DFT results

| Crystal | Symmetry | Method | Result |
|---|---|---|---|
| TlNbWO6 | Imma | r²SCAN shifted to the HSE06 gap | index of refraction along a at a wavelength of 589 nm 2.37; RI at 589 nm (along b) 2.40; n_c(589 nm) 2.39 |
| LaRhAuAl2 | P4/nmm, tetragonal | r²SCAN | elastic tensor component C11 189 GPa; elastic tensor component C12 75.0 GPa; elastic tensor component C13 79.9 GPa; elastic tensor component C33 147 GPa; elastic tensor component C44 43.6 GPa; elastic tensor component C66 51.2 GPa |
| TaSbS4 | P2/m | r²SCAN+rVV10 | magnitude of the Sb quadrupole coupling constant 54.7 MHz; highest nuclear quadrupole resonance frequency of antimony 16.0 MHz |
| LaNi2O4 | C2/c, monoclinic | r²SCAN+U | band gap pressure coefficient -1.0 meV/GPa; calculated bandgap volume deformation potential α_V 0.15 eV; calculated direct-gap volume deformation potential a_V 0.17 eV; volume scaling exponent of the magnetic moment 0.16; bulk modulus 141 GPa |
| Sc2HfNi | Cmcm, orthorhombic | r²SCAN | Re ε_r at 633 nm wavelength -0.68; ε_2 at 633 nm 17 |
| Rb3KAu2Bi2 | Pm, monoclinic | r²SCAN+rVV10 | volume per atom 37.2 Å^3/atom |
| La3RhGa3Ge2 | P-62m | r²SCAN | ⟨ε_2^inter⟩ (800–2500 nm) 21 |
| HfGa2 | I41/amd, tetragonal | r²SCAN | EFG V_zz (Hf) -6.02 ×10²¹ V/m²; quadrupole asymmetry parameter for hafnium 0.36; magnitude of the Hf quadrupole coupling constant 490 MHz; highest nuclear quadrupole resonance frequency of hafnium 104 MHz |